Computed values

When orthorhombic InNi5Y12 (Immm, No. 71) is calculated with r2SCAN meta-GGA, the real part ε_1 of the complex permittivity for 633 nm light is -2.2 and the absorptive part ε_2 of the complex permittivity for 633 nm light is 17.

We ran HSE06 hybrid DFT on orthorhombic Bi2NpO8Y (Cmmm, No. 65) and found that its computed E_g^dir is 1.63 eV, its computed band-gap energy (incl. SOC) is 1.41 eV and its computed smallest direct gap including spin–orbit coupling (SOC) is 1.47 eV.

We ran r2SCAN meta-GGA on orthorhombic Cu2ScY (Amm2, No. 38) and found that its real part ε_1 of the complex permittivity for 633 nm light is -9.9 and its absorptive part ε_2 of the complex permittivity for 633 nm light is 11.

We ran r2SCAN meta-GGA on trigonal BiMoO6Pa (P-31c, No. 163) and found that its V/N is 14.6 A^3/atom.

When monoclinic Ga8Pd2Rh (C2/m, No. 12) is calculated with r2SCAN meta-GGA, the V_zz at the Rh nucleus is 0.92 ×10²¹ V/m², the EFG asymmetry (Rh) is 0.16, the V_zz at the Pd nucleus is -1.19 ×10²¹ V/m², the EFG asymmetry (Pd) is 0.42, the size of the Pd NMR quadrupolar coupling C_Q is 19.0 MHz and the highest NQR transition frequency for Pd is 5.52 MHz.

We ran r2SCAN meta-GGA on monoclinic MnN5Sr5 (C2/m, No. 12) and found that its average partial charge on strontium by Bader partitioning is 1.37 e, its average partial charge on manganese by Bader partitioning is 1.52 e and its average partial charge on nitrogen by Bader partitioning is -1.61 e.

When orthorhombic Ga9Mg3Pd2 (Immm, No. 71) is calculated with r2SCAN meta-GGA, the electron occupation of the 4d subshell per palladium atom is 9.3, the centroid of the occupied Pd 4d PDOS (E_F = 0) is -3.90 eV, the electron occupation of the 4s subshell per gallium atom is 1.1, the centroid of the occupied Ga 4s PDOS (E_F = 0) is -6.90 eV, the electron occupation of the 4p subshell per gallium atom is 2.4 and the centroid of the occupied Ga 4p PDOS (E_F = 0) is -3.88 eV.

We ran r2SCAN meta-GGA on tetragonal B2EuN2Rh2Y (P4mm, No. 99) and found that its magnetization M is 0.84 Bohr magnetons per atom.

When hexagonal Ga12La2Pt7 (P-6, No. 174) is calculated with r2SCAN meta-GGA, the ρλ along the worst axis is 61.0 ×10⁻¹⁶ Ω m².

We ran r2SCAN+rVV10 on monoclinic CrNi2Se6 (C2/m, No. 12) and found that its V_zz at the Ni nucleus is 0.85 ×10²¹ V/m², its EFG asymmetry (Ni) is 0.32, its size of the Ni NMR quadrupolar coupling C_Q is 3.34 MHz, its highest NQR transition frequency for Ni is 1.70 MHz, its V_zz at the Cr nucleus is 0.76 ×10²¹ V/m² and its EFG asymmetry (Cr) is 0.59.

We ran r2SCAN meta-GGA on In5Sn2Bi (Pbam) and found that its computed band-gap energy (incl. SOC) is 0.00 eV.

When monoclinic O6SY2 (C2/c, No. 15) is calculated with r2SCAN meta-GGA, the average partial charge on yttrium by Bader partitioning is 2.27 e, the average partial charge on sulfur by Bader partitioning is 4.10 e and the average partial charge on oxygen by Bader partitioning is -1.44 e.

We ran r2SCAN meta-GGA on Gd3Co3Ga (Cmcm) and found that its magnetization M is 2.70 Bohr magnetons per atom.

We ran r2SCAN+U on RbHg2FeF8 (P-1) and found that its VB1–VB2 splitting in the spin channel of the VBM is 0.34 eV.

When KBaPaO4 (I4mm) is calculated with r2SCAN shifted to the HSE06 gap, the refractive index in the long-wavelength limit is 1.84, the optical permittivity ε_opt is 3.38, the real part of the complex refractive index at 589 nm is 1.87, the double refraction at long wavelengths is 0.069, the Δn(589 nm) is 0.071 and the Abbe's number is 42.

We ran r2SCAN+U on trigonal F6NaTlU (P-31c, No. 163) and found that its V_zz at the F nucleus is 1.85 ×10²¹ V/m² and its EFG asymmetry (F) is 0.50.